Simulation summary

wurtzite ZnO (P63mc), Ga on Zn's site next to Li on Zn's site, charge 0; r²SCAN (remark: such values missed their lab check, which had only other elements); initial-state Zn 2p core-level shift (CLS) in binding energy vs. pristine bulk, mean over 2 atoms 2.8 Å from the defect centre 0.04 eV; ΔE$_{B}$(Zn 2p) w.r.t. perfect bulk (initial-state approx., 1 atom, 3.9 Å from defect center) -0.17 eV; initial-state Zn 2p core-level shift (CLS) in binding energy vs. pristine bulk, mean over 2 atoms 4.2 Å from the defect centre -0.20 eV; ΔE$_{B}$(Zn 2p) w.r.t. perfect bulk (initial-state approx., 1 atom, 4.3 Å from defect center) 0.22 eV; initial-state Zn 2p core-level shift (CLS) in binding energy vs. pristine bulk, mean over 2 atoms 4.5 Å from the defect centre -0.20 eV; ΔE$_{B}$(Zn 2p) w.r.t. perfect bulk (initial-state approx., 1 atom, 4.7 Å from defect center) 0.22 eV